Computed values

HSE06 predicts that a Re substitutional on vanadium ($\mathrm{Re_{V}}$) in D022 Al$_{3}$V (space group #139) (1 in 9) has a density of states within about 0.4 eV of the Fermi level of 0.178 states/eV per atom.
PBEsol predicts that an Ag substitutional on Ni ($\mathrm{Ag_{Ni}}$) (site 2 of 4) in Ni$_{7}$Fe$_{5}$Mn$_{2}$ (space group #123) (14.3% Ag) has a density of states within about 0.4 eV of the Fermi level of 1.043 states/eV per atom, a spin polarisation near the Fermi level of -2.97 % and a largest spin moment on one atom of 2.663 μB.